First-principles data

## tetragonal AgCuMgSnTe$_4$ (No. 82)
EV93 results
calculated band gap: 0.36 eV

## tetragonal BaCaSn (No. 129)
HSE12 results
volume: 39.1 Å³/atom